Crystal & Symmetry & Case & Theory & Result \\
\hline
AlGa$_{2}$N$_{3}$ & P3m1, trigonal & C$_\text{N}$ (site 5 of 6), doped with 5.56% carbon & GGA-PBE & lattice constant a 3.188 Å; unit-cell parameter c 15.61 Å; mean dopant–neighbour distance over the 4 closest atoms 1.968 Å; relative variation of the volume per atom 0.588 % \\
HfTaN2 & P-6m2 & - & GGA-PBEsol & lattice constant a 3.017 Å; unit-cell parameter c 5.507 Å \\